Calculated properties

* BeCd₂SSe₂ (Imm2), (010) surface plane, 6.1 Å thick film: HSE06@PBE calculated band gap 2.17 eV